Simulation summary

Task: estimate the r²SCAN result for CdSeO4 (Cmcm).
Answer: density 5.28 g/cm³, energy above competing phases 23 meV/atom and cohesive energy 3.46 eV/atom